First-principles data

SnS2 (tin(IV) sulfide) (space group I4_1/amd, no. 141), Ge(S) center, site fraction 1/16; DD-RSH-CAM (remark: doubtful); total magnetic moment per cell: 0.000 Bohr magnetons